Within r2SCAN+rVV10, the band of the symmetric C-H stretch of CH3 bonded to C (2 modes per cell) at the reacting site after the step O-H* + SiMe3(NEt2) → O-SiMe2(NEt2)* + CH4 on a-SiO2 terminated by OH at an areal density of 4.1 nm⁻² (supercell cross-section 1.5 nm²) (remark: such values missed their lab check in r2SCAN+rVV10; one small patch, and a learned potential made the glass; the product may have lower forms) is found to have an intensity-weighted harmonic frequency ΣI_iω_i/ΣI_i of 3025 cm⁻¹, a Morse-corrected vibrational frequency of 2897 cm⁻¹ and a harmonic wavenumber after deuteration (H → D) of 2174 cm⁻¹.